A freestanding sheet of Al5GaTe2Se4 was studied in HSE06@PBE, where its theoretical E_gap equals 2.50 eV.

A neutral vacant Zr site in BaZrO3 [I4/mcm, no. 140] (30-atom cell) was studied in DFT-PBE, where its average outward breathing displacement of the defect's nearest neighbours equals 0.097 Å and its maximum host-atom displacement Δr_max equals 0.144 Å.

B2AsSb(11-20) [P3m1, no. 156] (7.1 Å film) was studied in DFT-PBE, where its theoretical E_gap equals 0.76 eV.

Within DFT-PBE, Mg6SiSnGe [Imm2, no. 44] is found to have a bulk elastic modulus of 48 GPa.

Sb2SSeTe [Pm, no. 6] was studied in PBE+D3(BJ), where its atomic volume equals 27.3 A^3/atom.

wulfenite (PbMoO4) was studied in DFT-PBE, where its formation enthalpy equals -1.84 eV atom⁻¹. Measurements on it find a formation enthalpy of -1051.9 kJ/mol (wulfenite, 298.15 K).

Sb substituting for W in MoWS4 [P-3m1] (1 in 8) was studied in optB88-vdW, where its max. atomic spin moment ms equals 0.174 μB.

Within DFT-r2SCAN, a film with its surfaces parallel to the (001) planes of ScAu2 (about 13 Å thick, with Ag for the outermost Au) is found to have a theoretical E_gap of 0.00 eV.

A neutral Pt-on-Pd antisite in L10 PdPt [P4/mmm] (32-atom cell, Pt-rich) was studied in optB86b-vdW (remark: doubtful: it includes the strain energy of another functional's geometry), where its E_f equals -0.05 eV.

Within BLYP, a neutral vacant Cl site (6-fold site) in Suzuki-type Li6VCl8 (30-atom cell, from the pure elements) (remark: doubtful: it includes the strain energy of another functional's geometry) is found to have an E_f of 4.63 eV.

CaMgGe4O10 [P1, no. 1] was studied in MACE-MPA-0 (machine-learned potential), where its atomic volume equals 11.4 A^3/atom.

Within DFT-PBEsol, layered hexagonal AlN(0001) [P63/mmc, no. 194] (10.5 Å film) is found to have a surface energy σ of 1.02 J/m².

Ge(001) [P43212, no. 96] (7.1 Å film, hydrogen-capped) was studied in DFT-PBE, where its surface formation energy with respect to the bulk and H2 molecules equals 0.479 J/m².

Within DFT-r2SCAN, the (100) surface of KLaHf2O6 [Imm2] (5.9 Å film) is found to have an electron affinity χ of 1.58 eV.

Within DFT (LDA), a neutral Sn-on-Mg antisite in MgSn3O4 [I4mm] (32-atom cell) is found to have a theoretical width of the largest electronic gap close to EF of 0.922 eV and a theoretical electronic gap between occupied and empty levels of 0.922 eV.

Within DFT-PBEsol, a B dopant on a C site in minrecordite CaZnC2O6 (1 in 8) is found to have a substitution energy of -0.58 eV.

A Te dopant on a Sb site (next to 1 Cu and 3 Mg) in SrMgCuSb2 [P3m1, no. 156] (1 in 12) was studied in DFT-PBEsol, where its average DOS within approximately ±0.4 eV of the Fermi level equals 0.372 states/eV per atom.

Within DFT (LDA), Cs4Pb2SnGeI12 [Pm, no. 6] is found to have a formation enthalpy of -1.27 eV atom⁻¹.

Within PBEsol+D3, a sheet of Al2SeS [P-3m1] (2 layers) is found to have an ionization potential (IP) of 5.81 eV.

AuGa(001) [Pnma, no. 62] (9.7 Å film) was studied in DFT-PBE (remark: doubtful), where its average DOS within approximately ±0.2 eV of the Fermi level equals 0.478 states/eV per atom.

Within PET-OMat-S (machine-learned potential), IrPd2NiSi2 [P3m1, no. 156] is found to have an atomic volume of 14.4 A^3/atom.

Within DFT-PBEsol, ThCl4(110) [I41/amd, no. 141] (11.9 Å film) is found to have an electron affinity χ of 4.45 eV.

Ta4Nb2C3 [Cm, no. 8] was studied in DFT-PBEsol, where its D_calc equals 12.78 g/cm³, its average nearest-neighbour interatomic distance equals 2.168 Å, its lattice parameter along the a axis equals 5.381 Å, its b-axis length equals 9.314 Å, its lattice parameter c equals 4.903 Å and its angle β between the conventional lattice vectors a and c equals 90.10 deg.

Within WC, In2GaAl2P5(010) [Cm, no. 8] (6.0 Å film) is found to have an electron affinity χ of 4.88 eV.